First-principles data

Q: What does r2SCAN+rVV10 give for the band of the bend of SiH bonded to Ge and two Si (2 modes per cell) at the reacting site after the step SiH2Cl2(g) → SiHCl2* + H* (at the two atoms of one dimer (bare Si and bare Ge)) on clean Si(001)-2×1 (2.4 nm² cell) (remark: the product may have lower forms)?
A: The harmonic wavenumber (intensity-weighted mean) is 616 cm-1 and the harmonic wavenumber with D in place of H is 458 cm-1.

Task: estimate the rev-vdW-DF2 result for the band of the symmetric C-H stretch of CH3 bonded to N (3 modes per cell) at the reacting site after the step O-H* + Hf(NEtMe)4 → O-Hf(NEtMe)3* + HNEtMe on α-cristobalite SiO₂(101) slab bearing 4.9 single silanols (≡Si-OH) per square nanometer of surface (1.6 nm² surface cell) (remark: such values missed their lab check in r2SCAN+rVV10; the product may have lower forms).
Answer: harmonic wavenumber (intensity-weighted mean) 2851 cm-1